DFT results

- Au5Sn4 (space group I4/m, no. 87): GGA-PBEsol lattice constant a 10.21 angstrom, unit cell dimension c 4.053 angstrom, density 11.47 g/cm3, mean NN distance 2.698 angstrom, closest atom–atom distance 2.670 angstrom
- RuPtNi3Al5 (space group P4mm, no. 99), substitutional Zn on the Al site (site 2 of 5), 1 in 20: r2SCAN+rVV10 (remark: doubtful: it includes the strain energy of another functional's geometry) substitutional energy 0.82 eV
- Pt2CuAl (space group I4/mmm, no. 139), substitutional Sn on the Al site, 1 in 8: AM05 (remark: doubtful: it includes the strain energy of another functional's geometry) substitutional energy 1.46 eV
- Ga5Al3As2Sb6 (space group Pm, no. 6), neutral antisite Ga on the Sb sublattice (site 6 of 6), 32-atom cell, from the pure elements: GAM (remark: doubtful) formation energy 1.12 eV
- MgLaNi2Si2(11-20) surface (space group P-3m1, no. 164), 6.1 Å film: r²SCAN mean NN distance 2.465 angstrom, slab thickness between the outermost nuclei 4.512 angstrom, closest atom–atom distance 2.259 angstrom
- antifluorite Rb2O (space group Fm-3m), (110) surface, 14.2 Å film: GGA-PBEsol surface energy σ 0.27 J/m2
- Sr2PdCu4Sb3 (space group C222, no. 21), substitutional Ga on the Sb site (4-fold site), 1 in 9: r²SCAN substitutional energy 0.64 eV
- W2Re2SSe7 (space group P1, no. 1): mTASK electronic density of states near the Fermi level (within about 0.4 eV) 0.360 states/eV per atom